Calculated properties

We ran DFT (PBEsol) on V_N× in cubic MoN (Pm-3m) (24-atom cell, Mo-rich) and found that its formation energy E_f is 1.77 eV.
When a (100) slab of monoclinic Ba₂CaB₂S₆ (C2/m) (9.9 Å film) is calculated with PBEsol+D3, the ionization energy is 4.21 eV.
When hexagonal Mn₇P₄ (P-6m2) is calculated with DFT (PBEsol), the a-axis lattice constant is 6.787 Å and the cell parameter along the c axis is 3.152 Å.
When a (010) slab of orthorhombic CrGa₂Sb₂ (Ibam) (5.8 Å film) is calculated with TASK (remark: doubtful), the WF is 4.28 eV.
We ran AM05 on a (001) slab of γ-MoNi₃ (13.2 Å film) and found that its density of electronic states g(E) within roughly 0.2 eV on either side of the Fermi level is 0.817 states/eV per atom.
We ran PET-OMAD-S (machine-learned potential) on Hf_Sr in tetragonal SrCoGa₅ (P4/mmm) (1 in 4) and found that its substitution energy E_sub is -0.85 eV.
We ran DFT (r2SCAN) on Al_Ga in hexagonal VNiGa (P-6m2) (1 in 12) (remark: doubtful: the cells may be in different spin or electronic states, so their differences needn't come from the stated change) and found that its density of electronic states g(E) within roughly 0.4 eV on either side of the Fermi level is 0.772 states/eV per atom and its total magnetization of the cell is 9.613 μB.
When Ga_Ge (site 1 of 3) in orthorhombic MgLa₂Ir₃Ge₄ (C222) (1 in 12) is calculated with hybrid DFT (HSE06), the density of electronic states g(E) within roughly 0.4 eV on either side of the Fermi level is 0.457 states/eV per atom.